When the etch step *AlF2 + HF(g) → *AlF2-F + H (on 1 N) (HF splitting its H-F bond) on AlN(0001), with three F for every four top Al atoms (1.00 nm² cell) is calculated with rev-vdW-DF2//r2SCAN+rVV10 (remark: not checked against measurements; the polar slab has an unscreened field), the adsorption energy ΔE_ads of the unreacted species (more negative = more strongly bound) is -1.42 eV.
We ran HSE06-D3(BJ)//r2SCAN+rVV10 on the reaction PH3(g) + H* → PH2* + H2(g) (exchange with a surface group; the two bonds swap partners) at a surface Si atom on H-covered Si(001)-2×1 (2.36 nm² cell) (remark: not checked against measurements) and found that its E_ads of the unreacted molecule (negative = bound) is -0.31 eV, its reaction energy ΔE, separated reactants → separated products is -0.35 eV, its energy change from separated reactants to products still adsorbed on the surface is -0.41 eV and its product desorption energy is 0.06 eV.
We ran ωB97M-V//r2SCAN+rVV10 on the reaction O-Ru(EtCp)* + H2 → O-RuH* + EtCpH (co-reactant's ligand exchange; following O-H* + Ru(EtCp)(dmpd) → O-Ru(EtCp)* + Hdmpd; the grafted Ru is bonded to one O and one OH of the surface; dmpd = 2,4-dimethylpentadienyl) on OH-terminated α-cristobalite SiO2(101), 4.9 single SiOH/nm² (surface cell area 1.63 nm²) (remark: not checked against measurements; the reference surface relaxed to a lower form) and found that its E_ads of the unreacted molecule (negative = bound) is -0.42 eV, its reaction energy ΔE, separated reactants → separated products is 3.02 eV and its reaction energy from separated reactants to separated products, best site found is 2.80 eV.
When the reaction O-H* + GaMe3 → O-GaMe2* + CH4 (first ligand exchange) on mixed OH- and H-terminated Ge(100)-(2×1), one of each on every dimer, OH all on one side of the dimer row (surface cell area 1.28 nm²) is calculated with ωB97M-V//r2SCAN+rVV10 (remark: not checked against measurements), the E_ads of the unreacted molecule (negative = bound) is -1.09 eV, the reaction energy ΔE, separated reactants → separated products is -1.29 eV, the reaction energy from separated reactants to separated products, best site found is -1.56 eV, the energy change from separated reactants to products still adsorbed on the surface is -1.49 eV and the product desorption energy is 0.20 eV.
We ran r2SCAN+rVV10 on the ligand transfer F* + SiHCl(CH3)2 → Cl* + SiHF(CH3)2, which hands Cl to a top Hf atom (originally bonded to 5 F and 3 O) on fluorinated monoclinic HfO2(-111), with 18.3 F per nm² (1.31 nm² cell) (remark: not checked against measurements; the starting site has a lower form; the surface is metastable, as it has a lower form) and found that its adsorption energy E_ads prior to reaction, with negative values for exothermic adsorption is -0.66 eV and its reaction energy with products still adsorbed, relative to the separated reactants is 0.49 eV.
When the reaction SiMe3(NMe2) → SiMe3* + NMe2* (dissociative adsorption) on O-precovered Mo(110) (0.5 ML, 3-fold hollows, 2×1 overlayer) (surface cell area 1.12 nm²) is calculated with rev-vdW-DF2//r2SCAN+rVV10 (remark: not checked against measurements), the E_ads of the unreacted molecule (negative = bound) is -0.69 eV, the energy of the product relative to the separated reactants is -1.45 eV and the reaction energy relative to the separated reactants, product at the best site found is -1.83 eV.
We ran ωB97M-V//r2SCAN+rVV10 on the reaction O-Hf(C5H5)(NMe2)2* + H2O → O-Hf(C5H5)(NMe2)(OH)* + HNMe2 (co-reactant's ligand exchange; following O-H* + HfCp(NMe2)3 → O-Hf(C5H5)(NMe2)2* + HNMe2; the grafted Hf is bonded to two O of the surface) on hydroxylated m-ZrO2(-111), OH_br density = 4.5 nm⁻² (br = bridging) (surface cell area 1.33 nm²) (remark: not checked against measurements) and found that its E_ads of the unreacted molecule (negative = bound) is -1.16 eV, its reaction energy ΔE, separated reactants → separated products is -0.46 eV, its reaction energy from separated reactants to separated products, best site found is -1.61 eV, its energy change from separated reactants to products still adsorbed on the surface is -1.54 eV and its product desorption energy is 1.08 eV.